Computed values

WC gives CsNaPtH2 in R3m, rhombohedral a ΔE_f of -0.3 eV/atom.

DFT (PBEsol) gives MnGaGe in P4/nmm, tetragonal an atomic volume of 14 Å³ per atom.

MACE-MPA-0 (machine-learned potential) gives Zr4O in Pm-3m an atomic volume of 19 Å³ per atom.

r2SCAN meta-GGA gives AuInSn in R-3m, rhombohedral a bulk modulus of 73 GPa.

r2SCAN meta-GGA gives Hg5S4Te in R3m an atomic volume of 28 Å³ per atom.

DFT-LDA predicts that MoRu2Si in P4/mmm, tetragonal has a C13 of 241.3 GPa, a C33 of 441.3 GPa, a C44 of 166.8 GPa, a ν_VRH of 0.289, a polycrystalline P-wave velocity of 7.050 km/s and a transverse elastic wave velocity in the polycrystal of 3.838 km/s.

WC predicts that BaCaAuP in F-43m has a softest optical mode frequency at q = 0 (negative if unstable) of 74.66 1/cm.

r2SCAN meta-GGA predicts that half-Heusler NbIrGe (+3% axial strain along [111] at fixed cross-section) has a mean nearest-neighbour distance of 2.608 Å, a shortest Ge–neighbor distance in the first coordination shell of 2.608 Å and a longest Ge bond length in the first coordination shell of 2.651 Å.

r2SCAN+rVV10 predicts that NaRbTe in F-43m has a ΔE_f of -1.1 eV/atom.

vdW-DF3-opt2 predicts that ZrPt2S5Se in P3m1, trigonal has a ΔE_f of -0.9 eV/atom.

DFT-LDA predicts that GaBiO4 in Cmmm, orthorhombic (strained +4.5% in shear between [100] and [001]) (remark: doubtful) has a softest optical mode frequency at q = 0 (negative if unstable) of 19.99 1/cm.

PET-OMat-S (machine-learned potential) predicts that Sc4Sb2AsTe in Cmmm has a softest optical mode frequency at q = 0 (negative if unstable) of 72.08 1/cm.